First-principles data

## rhombohedral Al<sub>4</sub>P<sub>3</sub>As (R3m), external pressure of 4 GPa
GFN1-xTB (tight binding) results
V/N: 20.4 Å3/atom

## monoclinic AlInSc<sub>2</sub>N<sub>4</sub> (Pm)
PBEsol results
V/N: 13.3 Å3/atom